Simulation summary

Crystal, Case, Functional, Remark, "Log10 of the backward rate constant in s⁻¹ (300 °C, per site at unit coverages)"
reaction SiH2Cl2* → SiH2Cl* + Cl* on Ru/Si-terminated CsCl-type RuSi(110) with 16.5 Ru per nm² preadsorbed, A = 0.97 nm², harmonic transition-state theory on r²SCAN+rVV10//rev-vdW-DF2, "the same calculation in rev-vdW-DF2 missed its lab check on clean surfaces' barriers; the surface itself rearranges; the program warned about an electronic state; an adsorbed state may be short-lived; a lower path, on which other bonds change too, may exist; the path may rise further; only an estimate, as no saddle converged", -14.9